Simulation summary

monoclinic HfO2 (space group P21/c), P on Hf's site, net spin 0 μB at charge +1 and 1 μB at charge 0, in a metastable form at charge 0 by r2SCAN meta-GGA (remark: one charge is never the lowest (negative U)) => ΔQ (+1/0) 3.31 amu^½ Å, largest single-atom relaxation between charge states +1 and 0 0.18 Å